DFT results

According to DFT (LDA), VMoSi3Ge [Cm] (remark: doubtful: it includes the strain energy of another functional's geometry) has a formation energy referenced to the C2/m phases of VMoSi4 and VMoGe4 of 18.25 meV atom⁻¹.
At the MS-PBEl level, VMoSiGe3 [Cm] (remark: doubtful: it includes the strain energy of another functional's geometry) shows a formation energy referenced to the C2/m phases of VMoSi4 and VMoGe4 of 17.22 meV atom⁻¹.